Q: What does PBE+D3(BJ) give for a substitutional As impurity at the S site (site 2 of 5) in Sn2ZrS5Se (P3m1) (20% As substitution)?
A: The a-axis lattice constant is 3.647 Å, the c-axis length is 17.97 Å, the mean dopant-site bond length (CN = 3) is 2.824 Å and the relative change in volume per atom is 0.844 %.

Q: What does PBE+D3(BJ) give for a substitutional Cl impurity at the Te site (site 2 of 4) in Sb2SeTe2 (P1) (sublattice concentration 1/12)?
A: The a-axis lattice constant is 4.172 Å, the length of lattice vector b is 7.335 Å, the c-axis length is 10.06 Å, the mean dopant-site bond length (CN = 6) is 3.119 Å and the relative change in volume per atom is -0.221 %.

Q: What does GGA-PBE give for InGaP2 (P3m1)?
A: The a-axis lattice constant is 4.056 Å and the c-axis length is 19.94 Å.

Q: What does GGA-PBE give for SnGa (I-4m2)?
A: The a-axis lattice constant is 5.542 Å, the c-axis length is 3.126 Å, the theoretical density is 6.516 g cm⁻³, the nearest-neighbor distance averaged over all atoms is 2.879 Å and the average bond length from Ga to its 6 closest atoms is 2.962 Å.

Task: estimate the GGA-PBE result for a substitutional Ga impurity at the Zn site in Al2Zn (P-3m1) (biaxial ε_∥ = -3% in (0001) ({111} in cubic indices), 1/9 substitution).
Answer: a-axis lattice constant 2.741 Å, c-axis length 7.154 Å, mean dopant-site bond length (CN = 12) 2.817 Å and relative change in volume per atom -0.240 %

Q: What does r2SCAN meta-GGA give for WNb2CN2 (P3m1)?
A: The a-axis lattice constant is 2.939 Å and the c-axis length is 8.623 Å.

Q: What does GGA-PBEsol give for In substituting for Si (site 3 of 3) in BaSi2 (Pnma) (1 in 16)?
A: The a-axis lattice constant is 8.916 Å, the length of lattice vector b is 6.725 Å, the c-axis length is 11.33 Å, the mean dopant-site bond length (CN = 3) is 2.798 Å and the relative change in volume per atom is 0.917 %.

Task: estimate the GGA-PBEsol result for Si substituting for Al (next to 8 Al and 4 Mg) in MgAl3 (Cmmm) (1 in 24).
Answer: a-axis lattice constant 5.841 Å, length of lattice vector b 8.158 Å, c-axis length 2.920 Å, mean dopant-site bond length (CN = 12) 2.894 Å and relative change in volume per atom -0.657 %